DFT results

We ran HSE on the CuGeU(11-20) surface in P-6m2 (6.1 Å thin film) and found that its magnetic moment is 1.03 μB per atom.
We ran HSE on the CuNiPd(110) surface in I4mm (5.6 Å thin film) (remark: doubtful: the cells may be in different spin or electronic states, so their differences needn't come from the stated change) and found that its magnetic moment is 0.36 μB per atom.
We ran GGA-PBEsol on a film, in (001) orientation, of Co7Ti2 (ca. 12 Å thick, outermost cobalt exchanged for iridium) and found that its magnetic moment is 0.61 μB per atom.
We ran r²SCAN on CoCu5Ni in C2/c and found that its magnetic moment is 0.30 μB per atom.
We ran vdW-DF2 on Co4Ir2Ni in Imm2 and found that its magnetic moment is 0.77 μB per atom.
We ran r²SCAN on the (100) surface of Co3Pd in I4/mmm (3.6 Å film) and found that its magnetic moment is 1.59 μB per atom.
We ran GGA-PBEsol on the Fe3Pt2(101) surface in I4/mmm (7.9 Å thin film) and found that its magnetic moment is 1.87 μB per atom.
When EuGeSiZn2 in Cmcm is calculated with PBEsol+D3(BJ)+U, the magnetic moment is 1.41 μB per atom.